Calculated properties

Q: What does r2SCAN give for a Zn atom (bonded to 4 O; 3.88 Å from the defect) at an O vacancy holding one H (charge -1; as H on metal; the missing O was bonded to 1 Ga and 3 Zn; nearest metals Zn at 2.0 Å, Ga at 2.0 Å, In at 2.1 Å, Zn at 2.8 Å and Ga at 2.9 Å) in amorphous InGaZnO$_4$ cooled from the melt at 3 K/ps (remark: not checked against measurements; a learned potential made the glass; metals trap two of the electrons, and in HSE06 such forms are almost never as stable as charge +1; without the cell's charged background, about 0.2 eV higher per unit of positive charge; with the core hole its sign may differ)?
A: The Zn 1s BE shift (initial state only) vs. mean Zn BE of the defect-free film is -0.61 eV and the Zn 1s binding energy shift in the initial-state approximation, relative to the same atom without the defect is -0.11 eV.